Computed values

We ran LAK on r2SCAN geometries on an O atom (bonded to 2 In and 1 Ga at 1.82 to 2.14 Å) in InGaZnO4 in a low-density amorphous state at 5.24 g/cm³ (defect-free, quenched sample 3) (remark: such values missed their lab check; a learned potential made the glass) and found that its quadrupole coupling C_Q of ¹⁷O is 4.39 MHz.